Simulation summary

Crystal  Symmetry  System  Functional  Remark  Result
hexagonal MoVSe$_2$Te$_2$  P$\bar{6}$m2  vanadium-site antimony, 1-in-4 replacement  PBEsol+DMFT  -  largest long-lived d-shell local moment in the paramagnetic state 0.837 μ_B; highest instantaneous on-site magnetic moment of the d electrons 1.986 μ_B
cubic YFeF$_6$(110)  Fm$\bar{3}$m  8.7 Å thick film  PBEsol+DMFT  -  largest long-lived d-shell local moment in the paramagnetic state 4.838 μ_B; highest instantaneous on-site magnetic moment of the d electrons 4.853 μ_B
trigonal Ag$_2$CrO$_2$  P$\bar{3}$m1  -  PBEsol+DMFT  -  largest long-lived d-shell local moment in the paramagnetic state 2.890 μ_B; highest instantaneous on-site magnetic moment of the d electrons 3.050 μ_B
tetragonal MnFeCo$_2$Ni$_4$  P4mm  -  PBEsol+DMFT  -  largest long-lived d-shell local moment in the paramagnetic state 3.417 μ_B; highest instantaneous on-site magnetic moment of the d electrons 3.606 μ_B
hexagonal Sr$_2$NiCuAs$_2$  P$\bar{6}$m2  neutral carbon in an interstitial position, supercell of 24 atoms  PBEsol+DMFT  -  largest long-lived d-shell local moment in the paramagnetic state 0.243 μ_B; highest instantaneous on-site magnetic moment of the d electrons 0.974 μ_B
orthorhombic Nb$_3$Ag$_2$  Fmmm  -  PBEsol+DMFT  -  largest long-lived d-shell local moment in the paramagnetic state 0.112 μ_B; highest instantaneous on-site magnetic moment of the d electrons 1.774 μ_B; quasiparticle mass enhancement factor m*/m$_b$ 1.111
monoclinic Fe$_5$Ga(100)  C2/m  3.4 Å thick film  PBEsol+DMFT  -  largest long-lived d-shell local moment in the paramagnetic state 2.709 μ_B; highest instantaneous on-site magnetic moment of the d electrons 2.864 μ_B
RhPt2Ni2Al5  P4/mmm  -  PBEsol+DMFT  -  largest long-lived d-shell local moment in the paramagnetic state 0.036 μ_B; highest instantaneous on-site magnetic moment of the d electrons 1.103 μ_B; quasiparticle mass enhancement factor m*/m$_b$ 1.081
VCrFe2  F-43m  W substituting for Cr, 1 in 8  PBEsol+DMFT  -  largest long-lived d-shell local moment in the paramagnetic state 1.395 μ_B; highest instantaneous on-site magnetic moment of the d electrons 2.159 μ_B
tetragonal Nb$_4$NiP(101)  P4/mcc  3.8 Å thick film  PBEsol+DMFT  -  largest long-lived d-shell local moment in the paramagnetic state 0.148 μ_B; highest instantaneous on-site magnetic moment of the d electrons 1.765 μ_B; quasiparticle mass enhancement factor m*/m$_b$ 1.162
Sc$_2$Ni$_6$Si  -  film, in (0001) orientation,, approximately 11 Å thick, indexed in the unit cell of the ordered structure  PBEsol+DMFT  -  largest long-lived d-shell local moment in the paramagnetic state 0.044 μ_B; highest instantaneous on-site magnetic moment of the d electrons 0.996 μ_B; quasiparticle mass enhancement factor m*/m$_b$ 1.261
MnSbS2Cl  Pnma  (010) surface, 3.8 Å film  PBEsol+DMFT  not the ground state  largest long-lived d-shell local moment in the paramagnetic state 4.845 μ_B; highest instantaneous on-site magnetic moment of the d electrons 4.861 μ_B
tetragonal FeGe$_2$  I4/mcm  iron-site tin, 1-in-8 replacement  PBEsol+DMFT  -  largest long-lived d-shell local moment in the paramagnetic state 1.410 μ_B; highest instantaneous on-site magnetic moment of the d electrons 2.104 μ_B
monoclinic ordered FeTe$_{0.5}$Se$_{0.5}$S  Pm  -  PBEsol+DMFT  -  largest long-lived d-shell local moment in the paramagnetic state 0.196 μ_B; highest instantaneous on-site magnetic moment of the d electrons 1.621 μ_B; quasiparticle mass enhancement factor m*/m$_b$ 1.237
famatinite-type Cu$_3$SbSe$_4$  -  copper-site molybdenum (site 1 of 2), 16.7% Mo doping  PBEsol+DMFT  -  largest long-lived d-shell local moment in the paramagnetic state 0.808 μ_B; highest instantaneous on-site magnetic moment of the d electrons 1.903 μ_B
tetragonal YRu$_4$P$_2$  P4$_2$/mnm  ruthenium-site osmium, 1-in-16 replacement  PBEsol+DMFT  -  largest long-lived d-shell local moment in the paramagnetic state 0.137 μ_B; highest instantaneous on-site magnetic moment of the d electrons 1.520 μ_B
wolframite-type NiMoO$_4$  -  molybdenum-site silicon, 1-in-4 replacement  PBEsol+DMFT  not the ground state  largest long-lived d-shell local moment in the paramagnetic state 1.750 μ_B; highest instantaneous on-site magnetic moment of the d electrons 1.835 μ_B
rhombohedral Fe$_3$Co$_5$  R$\bar{3}$m  neutral cobalt monovacancy (next to 8 Co), supercell of 32 atoms  PBEsol+DMFT  -  largest long-lived d-shell local moment in the paramagnetic state 2.440 μ_B; highest instantaneous on-site magnetic moment of the d electrons 2.697 μ_B
LiCrSe$_2$  -  film, in (11$\bar{2}$0) orientation,, approximately 7 Å thick, {110} in cubic notation, with potassium replacing the outermost lithium  PBEsol+DMFT  -  largest long-lived d-shell local moment in the paramagnetic state 3.134 μ_B; highest instantaneous on-site magnetic moment of the d electrons 3.363 μ_B
Pt4Ni4Ga  -  (100) film, about 8 Å thick (on the ordered crystal's own axes)  PBEsol+DMFT  -  largest long-lived d-shell local moment in the paramagnetic state 0.570 μ_B; highest instantaneous on-site magnetic moment of the d electrons 1.045 μ_B; quasiparticle mass enhancement factor m*/m$_b$ 2.001
PrMnGe  P4/nmm  (100) surface, 8.0 Å film  PBEsol+DMFT  -  largest long-lived d-shell local moment in the paramagnetic state 2.240 μ_B; highest instantaneous on-site magnetic moment of the d electrons 2.790 μ_B
L12 CoPt$_3$  -  -  PBEsol+DMFT  -  largest long-lived d-shell local moment in the paramagnetic state 1.762 μ_B; highest instantaneous on-site magnetic moment of the d electrons 1.986 μ_B
NiB  Cmcm  O substituting for B, 12.5% O  PBEsol+DMFT  -  largest long-lived d-shell local moment in the paramagnetic state 0.050 μ_B; highest instantaneous on-site magnetic moment of the d electrons 1.066 μ_B
orthorhombic Cs$_2$AgCuO$_4$  Amm2  -  PBEsol+DMFT  -  largest long-lived d-shell local moment in the paramagnetic state 0.020 μ_B; highest instantaneous on-site magnetic moment of the d electrons 0.827 μ_B
tetragonal HfMoO$_4$  I4$_1$/amd  neutral xenon in an interstitial position, supercell of 24 atoms  PBEsol+DMFT  -  largest long-lived d-shell local moment in the paramagnetic state 1.722 μ_B; highest instantaneous on-site magnetic moment of the d electrons 2.117 μ_B
tetragonal MnGa$_4$Al  I4/mcm  neutral aluminum on the manganese site, supercell of 24 atoms  PBEsol+DMFT  -  largest long-lived d-shell local moment in the paramagnetic state 1.515 μ_B; highest instantaneous on-site magnetic moment of the d electrons 2.331 μ_B
monoclinic CaMnF$_5$  C2/c  -  PBEsol+DMFT  not the ground state  largest long-lived d-shell local moment in the paramagnetic state 3.917 μ_B; highest instantaneous on-site magnetic moment of the d electrons 3.965 μ_B
cubic Na$_2$LiRhH$_6$  Fm$\bar{3}$m  -  PBEsol+DMFT  -  largest long-lived d-shell local moment in the paramagnetic state 0.000 μ_B; highest instantaneous on-site magnetic moment of the d electrons 1.046 μ_B
CdI2-type VBr$_2$  -  two-dimensional structure, 2L  PBEsol+DMFT  not the ground state  largest long-lived d-shell local moment in the paramagnetic state 2.993 μ_B; highest instantaneous on-site magnetic moment of the d electrons 3.076 μ_B
MnFe$_2$Al$_3$  -  film, in (101) orientation,, roughly 8 Å in thickness, corresponding to a {310} face of the cubic parent  PBEsol+DMFT  -  largest long-lived d-shell local moment in the paramagnetic state 2.815 μ_B; highest instantaneous on-site magnetic moment of the d electrons 3.138 μ_B
hexagonal CoCN$_2$  P6$_3$/mmc  -  PBEsol+DMFT  -  largest long-lived d-shell local moment in the paramagnetic state 0.396 μ_B; highest instantaneous on-site magnetic moment of the d electrons 1.369 μ_B
rhombohedral RhFeNi$_2$O$_6$  R3  neutral iron on the rhodium site, supercell of 40 atoms  PBEsol+DMFT  -  largest long-lived d-shell local moment in the paramagnetic state 4.509 μ_B; highest instantaneous on-site magnetic moment of the d electrons 4.570 μ_B